Simulation summary

- amorphous InGaZnO4 with a low mass density of 5.53 g cm⁻³, In atom (bonded to 5 O; 3.38 Å from the defect) at interstitial H (charge -1; as H on metal; nearest metals Zn at 1.6 Å, Zn at 1.7 Å, In at 3.2 Å, In at 3.4 Å and Zn at 3.4 Å): LAK on r²SCAN geometries (remark: such values missed their lab check, which had only other elements; a learned potential made the glass; usually not the lowest form at this charge) ¹¹⁵In quadrupole coupling C_Q (eQV_zz/h) 292 MHz
- amorphous multicomponent oxide with In, Ga and Zn cations in a mole ratio of 4:1:1, In atom (bonded to 5 O and 1 H; to 6 O without the defect; 1.90 Å from the defect) at an O vacancy holding two H (charge 0; as two H on metals; the missing O was bonded to 2 In, 1 Ga and 1 Zn; nearest metals Ga at 2.0 Å, In at 2.4 Å, Zn at 2.4 Å, In at 2.5 Å and In at 3.2 Å): HSE06 on r²SCAN geometries (remark: such values missed their lab check, which had only other elements; a learned potential made the glass) ¹¹⁵In quadrupole coupling C_Q (eQV_zz/h) 184 MHz
- amorphous In2O3, In atom (bonded to 5 O; 3.58 Å from the defect) at an O vacancy holding one H (charge +1; as H on metal; the missing O was bonded to 3 In; nearest metals In at 2.0 Å, In at 2.2 Å, In at 2.5 Å, In at 3.2 Å and In at 3.7 Å): r2SCAN (remark: such values missed their lab check, which had only other elements; a learned potential made the glass) ¹¹⁵In quadrupole coupling C_Q (eQV_zz/h) -227 MHz, ηQ 0.70
- amorphous multicomponent oxide with In, Ga and Zn cations in a mole ratio of 4:2:3, In atom (bonded to 5 O; 3.37 Å from the defect) at an O vacancy (charge +2; the missing O was bonded to 3 In and 1 Ga; nearest metals In at 2.0 Å, In at 2.4 Å, In at 2.7 Å, Ga at 2.9 Å and In at 3.2 Å): r2SCAN (remark: such values missed their lab check, which had only other elements; a learned potential made the glass) ¹¹⁵In quadrupole coupling C_Q (eQV_zz/h) -254 MHz, ηQ 0.39
- amorphous In-Ga-Zn oxide (In:Ga:Zn = 1:1:2), In atom (bonded to 5 O and 1 H; to 6 O without the defect; 2.02 Å from the defect) at an O vacancy holding one H (charge -1; as H on metal; the missing O was bonded to 2 In and 2 Zn; nearest metals In at 1.7 Å, Zn at 1.9 Å, Zn at 2.0 Å, Zn at 2.6 Å and Zn at 3.3 Å): r2SCAN (remark: such values missed their lab check, which had only other elements; a learned potential made the glass; it may ionize in a larger cell; metals trap two of the electrons, and in HSE06 such forms are almost never as stable as charge +1; includes a lasting rearrangement of the glass) ¹¹⁵In quadrupole coupling C_Q (eQV_zz/h) 199 MHz, ηQ 0.79
- amorphous multicomponent oxide with In, Ga and Zn cations in a mole ratio of 2:1:1, In atom (bonded to 6 O; 3.80 Å from the defect) at an O vacancy (charge +2; the missing O was bonded to 2 In and 1 Ga; nearest metals In at 2.2 Å, Ga at 2.9 Å, Zn at 3.2 Å, In at 3.4 Å and Ga at 3.8 Å): LAK on r²SCAN geometries (remark: such values missed their lab check, which had only other elements; a learned potential made the glass; the sign means little, as η is near 1) ¹¹⁵In quadrupole coupling C_Q (eQV_zz/h) 221 MHz
- amorphous multicomponent oxide with In, Ga and Zn cations in a mole ratio of 10:1:1, In atom (bonded to 5 O; 2.42 Å from the defect) at an O vacancy (charge +2; the missing O was bonded to 4 In; nearest metals In at 2.3 Å, In at 2.4 Å, In at 2.4 Å, In at 2.8 Å and In at 3.4 Å): HSE06 on r²SCAN geometries (remark: such values missed their lab check, which had only other elements; a learned potential made the glass) ¹¹⁵In quadrupole coupling C_Q (eQV_zz/h) 143 MHz
- amorphous multicomponent oxide with In, Ga and Zn cations in a mole ratio of 2:1:3, In atom (bonded to 6 O; 3.57 Å from the defect) at an O vacancy (charge +2; the missing O was bonded to 2 In and 1 Zn; nearest metals Zn at 2.1 Å, In at 2.2 Å, In at 2.3 Å, In at 3.3 Å and Zn at 3.5 Å): r2SCAN (remark: such values missed their lab check, which had only other elements; a learned potential made the glass) ¹¹⁵In quadrupole coupling C_Q (eQV_zz/h) 133 MHz, ηQ 0.74
- amorphous In-Ga-Zn oxide (In:Ga:Zn = 3:1:2), In atom (bonded to 6 O; to 5 O without the defect; 2.76 Å from the defect) at interstitial H (charge -1; as a hydroxyl; nearest metals Zn at 2.3 Å, Zn at 2.5 Å, In at 2.8 Å, In at 2.8 Å and Zn at 2.9 Å): r2SCAN (remark: such values missed their lab check, which had only other elements; a learned potential made the glass; it may ionize in a larger cell; metals trap two of the electrons, and in HSE06 such forms are almost never as stable as charge +1) ¹¹⁵In quadrupole coupling C_Q (eQV_zz/h) -340 MHz, ηQ 0.54